Calculated properties

Pd9MnSc2 (P4/mmm), Hf_{Sc} center, 1/4 substitution by r²SCAN+rVV10 → substitutional energy -0.22 eV
In2Al2PSb3 (P1), Ge substituting for Sb (site 2 of 3), 1 in 12 by r²SCAN+SOC (remark: doubtful: it includes the strain energy of another functional's geometry) → substitutional energy 0.86 eV
Zr12HfMg3 (P4/mmm), Cu_{Mg} center (site 1 of 2), 1/6 substitution by hybrid DFT (HSE06) → substitutional energy 0.34 eV
Ga2CuPtY (P4/nmm), Zr_{Y} center, 1/6 substitution by r²SCAN+D3(BJ)-ATM+SOC (remark: doubtful: it includes the strain energy of another functional's geometry) → substitutional energy 1.15 eV
In3SeF7, Br_{F} center (site 1 of 3) in a sheet, 1/21 substitution by DFT (r2SCAN) → substitutional energy 1.70 eV
Ti2W (P-3m1), Nb substituting for Ti, 1 in 36 by r²SCAN+SOC → substitutional energy -0.12 eV
Al2Ta5TiC4 (P3m1), Mg_{Ti} center, 1/4 substitution by PET-MAD-S 1.6 (machine-learned potential) → substitutional energy 2.11 eV
InZnAu14 (P4/mmm), Ag_{Au} center (site 2 of 5), 1/28 substitution by r²SCAN+SOC (remark: doubtful: it includes the strain energy of another functional's geometry) → substitutional energy -0.23 eV